According to mBEEF, Rb2NbSeI2Br3 (Fmm2) (remark: doubtful) has an electron effective mass of 1.66 m_0.
According to r2SCAN meta-GGA, cubic Ca6SnPbNF (No. 216) has an electron effective mass of 0.08 m_0.
According to DFT-LDA, rhombohedral RbOsF6 (rubidium osmium fluoride) (No. 166) has an electron effective mass of 3.41 m_0.
At the r2SCAN+D4 level, triclinic Al2TeSBr2 (No. 2) (remark: doubtful) shows an electron effective mass of 0.47 m_0.
According to r2SCAN+rVV10, rhombohedral SrSnF6 (strontium tin fluoride) (No. 166) has an electron effective mass of 0.58 m_0.
According to r2SCAN meta-GGA, orthorhombic Li2TaNbO6 (lithium tantalum niobium oxide) (No. 44) has an electron effective mass of 0.59 m_0.
At the N12 level, Rb6OTe2 (Fm-3m) shows an electron effective mass of 0.25 m_0.
According to BEEF-vdW, trigonal K2GaO2F (No. 164) has an electron effective mass of 0.42 m_0.
According to r2SCAN-L, CsLi2TeCl (I4mm) has an electron effective mass of 0.46 m_0.
According to rev-vdW-DF2, SrPbZn2O2S2 (P3m1) has an electron effective mass of 0.26 m_0.
According to GGA-PBEsol, monoclinic GaAlB2AsP3 (No. 6) has an electron effective mass of 0.35 m_0.
According to mTASK, orthorhombic FeTeSe (No. 31) has an electron effective mass of 1.44 m_0.